compound, system, theory, remark, result
"GaAs:C (F-43m, N_C = 8.1×10²⁰ cm⁻³, 3.7% of Ga sites)", "without spin-orbit coupling, periodic arrangement of neutral dopant atoms, undoped bulk r2SCAN cell dimensions", LAK on r2SCAN geometries, not checked against measurements, calculated mean energy of the impurity band in the gap (above the valence band edge) 1.04 eV; calculated bottom of the impurity band in the gap (above the valence band edge) 0.17 eV; calculated top of the impurity band in the gap (above the valence band edge) 1.43 eV; filling of the impurity band in the gap 50 %; share on C of the impurity band in the gap 20 %; share on C's neighbors of the impurity band in the gap 34 %
"P-doped 4H-SiC (P6₃mc, 3.0×10²¹ cm⁻³, 6.25% of C sites substituted)", "periodically repeated neutral dopants, h site coordinated by 4 Si, r2SCAN lattice constants of the pristine host, site symmetry 3m, no SOC", DFT-r2SCAN, "not checked against measurements; another form is close in energy, and other methods may prefer it; its carriers are neither clearly free nor bound", calculated mean energy of the impurity band in the gap (above the valence band edge) 2.05 eV; calculated bottom of the impurity band in the gap (above the valence band edge) 0.95 eV; calculated top of the impurity band in the gap (above the valence band edge) 2.62 eV; filling of the impurity band in the gap 50 %; share on P of the impurity band in the gap 9 %; share on P's neighbors of the impurity band in the gap 32 %
"GaAs:O (F-43m, N_O = 3.4×10²⁰ cm⁻³, 1.56% of As sites)", "without spin-orbit coupling, periodic arrangement of neutral dopant atoms, undoped bulk r2SCAN cell dimensions", DFT-r2SCAN, not checked against measurements, calculated mean energy of the impurity band in the gap (above the valence band edge) 0.79 eV; calculated bottom of the impurity band in the gap (above the valence band edge) 0.16 eV; calculated top of the impurity band in the gap (above the valence band edge) 0.95 eV; filling of the impurity band in the gap 50 %; share on O of the impurity band in the gap 7 %; share on O's neighbors of the impurity band in the gap 33 %
tantalum-doped In2O3 (Ia-3) with [Ta_In] = 1.9×10²¹ cm⁻³ (6.25% of that sublattice), "uncharged dopants in a regular array, each next to 6 oxygen atoms, r2SCAN lattice as before doping, point symmetry 2 at the dopant, SOC ignored", TASK on r2SCAN geometries, "not checked against measurements; another form is close in energy, and other methods may prefer it; its carriers just fill a band of the ordered array, and might be free in a random alloy", calculated mean energy of the impurity band in the gap (above the valence band edge) 0.07 eV; calculated bottom of the impurity band in the gap (above the valence band edge) -0.04 eV; calculated top of the impurity band in the gap (above the valence band edge) 0.16 eV; filling of the impurity band in the gap 100 %; share on Ta of the impurity band in the gap 0.0 %; share on Ta's neighbors of the impurity band in the gap 5 %
"InP:O (F-43m, N_O = 6.1×10²⁰ cm⁻³, 3.12% of P sites)", "ordered neutral dopants, r2SCAN+rVV10 lattice parameters of the pristine host, spin-orbit coupling neglected", DFT-r2SCAN, not checked against measurements; its carriers are neither clearly free nor bound, calculated mean energy of the impurity band in the gap (above the valence band edge) 1.05 eV; calculated bottom of the impurity band in the gap (above the valence band edge) 0.41 eV; calculated top of the impurity band in the gap (above the valence band edge) 1.17 eV; filling of the impurity band in the gap 50 %; share on O of the impurity band in the gap 6 %; share on O's neighbors of the impurity band in the gap 37 %
C2/m β-Ga2O3 with 8.33% Sb-for-Ga substitution (3.2×10²¹ dopants per cm³), "ordered array of neutral impurities, 6 nearest-neighbor O, pure host's r2SCAN lattice, local symmetry C_s, spin-orbit coupling neglected", LAK on r2SCAN geometries, not checked against measurements, calculated mean energy of the impurity band in the gap (above the valence band edge) 2.43 eV; calculated bottom of the impurity band in the gap (above the valence band edge) 1.81 eV; calculated top of the impurity band in the gap (above the valence band edge) 2.62 eV; filling of the impurity band in the gap 100 %; share on Sb of the impurity band in the gap 36 %; share on Sb's neighbors of the impurity band in the gap 53 %
C2/m β-Ga2O3 with 2.78% S-for-O substitution (1.6×10²¹ dopants per cm³), "periodic array of neutral dopants, site beside 3 Ga (1 of them tetrahedral), at the undoped r2SCAN lattice, no spin-orbit coupling", DFT-r2SCAN, not checked against measurements; the valence band edge is ill-defined, calculated mean energy of the impurity band in the gap (above the valence band edge) 0.33 eV; calculated bottom of the impurity band in the gap (above the valence band edge) 0.15 eV; calculated top of the impurity band in the gap (above the valence band edge) 0.46 eV; filling of the impurity band in the gap 100 %; share on S of the impurity band in the gap 31 %; share on S's neighbors of the impurity band in the gap 7 %
3C-SiC (F-43m) with Sn on 0.926% of the C sites (4.5×10²⁰ cm⁻³), "periodic array of neutral dopants, at the undoped r2SCAN lattice, no spin-orbit coupling", LAK on r2SCAN geometries, not checked against measurements, calculated mean energy of the impurity band in the gap (above the valence band edge) 0.84 eV; calculated bottom of the impurity band in the gap (above the valence band edge) 0.78 eV; calculated top of the impurity band in the gap (above the valence band edge) 0.90 eV; filling of the impurity band in the gap 100 %; share on Sn of the impurity band in the gap 33 %; share on Sn's neighbors of the impurity band in the gap 20 %
β-Ga2O3 (C2/m) with B on 4.17% of the Ga sites (1.6×10²¹ cm⁻³), "periodic array of neutral dopants, site beside 4 O, at the undoped r2SCAN lattice, site symmetry m, no spin-orbit coupling", LAK on r2SCAN geometries, "not checked against measurements; another form is close in energy, and other methods may prefer it", calculated mean energy of the impurity band in the gap (above the valence band edge) 0.13 eV; calculated bottom of the impurity band in the gap (above the valence band edge) 0.05 eV; calculated top of the impurity band in the gap (above the valence band edge) 0.15 eV; filling of the impurity band in the gap 100 %; share on B of the impurity band in the gap 0.0 %; share on B's neighbors of the impurity band in the gap 57 %
hydrogen-doped In2O3 (Ia-3) with [H_O] = 1.9×10²¹ cm⁻³ (4.17% of that sublattice), "without spin-orbit coupling, periodic arrangement of neutral dopant atoms, undoped bulk r2SCAN cell dimensions", HSE06 on r2SCAN geometries, not checked against measurements, calculated mean energy of the impurity band in the gap (above the valence band edge) 0.06 eV; calculated bottom of the impurity band in the gap (above the valence band edge) 0.02 eV; calculated top of the impurity band in the gap (above the valence band edge) 0.090 eV; filling of the impurity band in the gap 100 %; share on H of the impurity band in the gap 10 %; share on H's neighbors of the impurity band in the gap 7 %
"GaAs:O (F-43m, N_O = 6.9×10²⁰ cm⁻³, 3.12% of As sites)", "without spin-orbit coupling, periodic arrangement of neutral dopant atoms, undoped bulk r2SCAN cell dimensions", HSE06 on r2SCAN geometries, not checked against measurements; its carriers are neither clearly free nor bound, calculated mean energy of the impurity band in the gap (above the valence band edge) 1.09 eV; calculated bottom of the impurity band in the gap (above the valence band edge) 0.35 eV; calculated top of the impurity band in the gap (above the valence band edge) 1.20 eV; filling of the impurity band in the gap 50 %; share on O of the impurity band in the gap 7 %; share on O's neighbors of the impurity band in the gap 33 %
3C polytype of SiC (F-43m) in which bismuth substitutes for 1.56% of the carbon atoms (7.6×10²⁰ dopants per cm³), "without spin-orbit coupling, periodic arrangement of neutral dopant atoms, undoped bulk r2SCAN cell dimensions", DFT-r2SCAN, not checked against measurements; the valence band edge is ill-defined, calculated mean energy of the impurity band in the gap (above the valence band edge) 0.38 eV; calculated bottom of the impurity band in the gap (above the valence band edge) 0.19 eV; calculated top of the impurity band in the gap (above the valence band edge) 0.55 eV; filling of the impurity band in the gap 100 %; share on Bi of the impurity band in the gap 26 %; share on Bi's neighbors of the impurity band in the gap 13 %
"Te-doped 4H-SiC (P6₃mc, 3.0×10²¹ cm⁻³, 6.25% of Si sites substituted)", "periodic neutral impurity centers of C_1h symmetry, pseudo-cubic site with a first shell of 4 C, pristine r2SCAN lattice vectors, non-SOC calculation", LAK on r2SCAN geometries, not checked against measurements; its carriers are neither clearly free nor bound, calculated mean energy of the impurity band in the gap (above the valence band edge) 2.29 eV; calculated bottom of the impurity band in the gap (above the valence band edge) 1.36 eV; calculated top of the impurity band in the gap (above the valence band edge) 2.81 eV; filling of the impurity band in the gap 95 %; share on Te of the impurity band in the gap 35 %; share on Te's neighbors of the impurity band in the gap 34 %
hexagonal ZnO (P63mc) with Ge substituting for 6.25% of the Zn atoms (2.6×10²¹ cm⁻³), "without spin-orbit coupling, periodic arrangement of neutral dopant atoms, undoped bulk r2SCAN cell dimensions", DFT-r2SCAN, not checked against measurements, calculated mean energy of the impurity band in the gap (above the valence band edge) 0.79 eV; calculated bottom of the impurity band in the gap (above the valence band edge) 0.13 eV; calculated top of the impurity band in the gap (above the valence band edge) 0.99 eV; filling of the impurity band in the gap 100 %; share on Ge of the impurity band in the gap 23 %; share on Ge's neighbors of the impurity band in the gap 51 %
3C polytype of SiC (F-43m) in which germanium substitutes for 0.926% of the carbon atoms (4.5×10²⁰ dopants per cm³), "without spin-orbit coupling, periodic arrangement of neutral dopant atoms, undoped bulk r2SCAN cell dimensions", DFT-r2SCAN, not checked against measurements; the valence band edge is ill-defined, calculated mean energy of the impurity band in the gap (above the valence band edge) 0.21 eV; calculated bottom of the impurity band in the gap (above the valence band edge) 0.14 eV; calculated top of the impurity band in the gap (above the valence band edge) 0.30 eV; filling of the impurity band in the gap 100 %; share on Ge of the impurity band in the gap 22 %; share on Ge's neighbors of the impurity band in the gap 16 %